Computed values

Ca2 Ge4 Pd3 Rh1 [P-4m2], neutral rhodium vacancy (V_Rh), 40-atom simulation cell, with respect to the elemental phases
functional: OFR2
remark: doubtful: it includes the strain energy of another functional's geometry
defect formation energy: 1.98 eV

Ru3 Sn7 [Im-3m], palladium incorporated on the ruthenium sublattice (Pd_Ru), 1/12 substitution
functional: MS1
calculated gap between filled and empty levels: 0.000 eV